Computed values

compound & case & method & remark & reaction energy (electronic) [eV] & reaction free energy ΔG(T = 200 °C, p$_{i}$ = 1 bar for each gas) [eV] & reaction free energy ΔG(T = 300 °C, p$_{i}$ = 1 bar for each gas) [eV] & reaction free energy ΔG(T = 400 °C, p$_{i}$ = 1 bar for each gas) [eV] \\
\hline
reaction Ru(acac)2(CO)2(g) + 2 SiH(CH3)3(g) → Ru(s) + 2 SiH3OC(CH3)(CHC(CH3)(O))(g) + 7/2 C2H4(g) + CO2(g) & acac: acetylacetonate & RPBE//rev-vdW-DF2 & this method missed its lab check, putting depositions too far uphill & 4.50 & 1.73 & 1.24 & 0.75 \\
reaction Ni(EtCp)2(g) + 6 Al(CH3)2Cl(g) → NiAl3(s) + 3 Al(CH3)Cl2(g) + 23/7 cyclo[C(CHCH3)CHCHCHCH](g) + 131/14 H2(g) & - & r2SCAN+rVV10//rev-vdW-DF2 & this method missed its lab check, putting depositions too far uphill & 6.46 & 1.02 & 0.21 & -0.63 \\
reaction Ru(dmbd)(CO)3(g) + 6 Al(C2H5)3(g) → RuAl6(s) + dmbd(g) + 9 C2H4(g) + 9 C2H6(g) + 3 CO(g) & dmbd: 2,3-dimethylbutadiene & optB88-vdW//rev-vdW-DF2 & this method missed its lab check, putting depositions too far uphill & 2.51 & -7.11 & -8.97 & -10.79 \\
reaction 3/4 CoSi(s) + SiH3Cl(g) → 3/4 CoSi2(s) + 1/4 SiCl4(g) + 3/2 H2(g) & - & optB88-vdW//rev-vdW-DF2 & not checked against measurements & -0.27 & -0.60 & -0.66 & -0.72 \\